Computed values

surface obtained by adsorbing 6.8 HF per nm² on the bare (111) face of bixbyite-structured In2O3, 1.78 nm² supercell by r²SCAN+rVV10 (remark: a rebuilt layer, which a real surface needn't reach) -> average Bader charge, before surface modification, on surface In atoms that receive 2 added F 1.90 e, avg. Bader partial charge, surface In carrying 2 added F, after modification 2.02 e, average initial length of the In–O back bonds left unbroken by the modification, for surface In atoms that bond to 2 added F 2.173 Å, mean interatomic distance along intact In–O back bonds in the modified surface, for surface In binding 2 added F 2.171 Å
a rearranged form of amorphous InGaZnO4 with OH, after adsorbing 6.9 HCl per nm², 1.16 nm² cell by r²SCAN+rVV10 (remark: a rebuilt layer, which a real surface needn't reach; one patch of a glass that a learned potential made) -> average Bader charge, before surface modification, on surface Ga atoms that receive 1 added Cl 1.92 e, avg. Bader partial charge, surface Ga carrying 1 added Cl, after modification 1.89 e, average initial length of the Ga–O back bonds left unbroken by the modification, for surface Ga atoms that bond to 1 added Cl 1.843 Å, mean interatomic distance along intact Ga–O back bonds in the modified surface, for surface Ga binding 1 added Cl 1.860 Å